## Ta3Mo4 (R-3m)
DFT-PBEsol results
bulk elastic modulus: 252 GPa

## ZrCo2Si2 (I4/mmm, #139)
PET-OMat-S (machine-learned potential) results
bulk elastic modulus: 174 GPa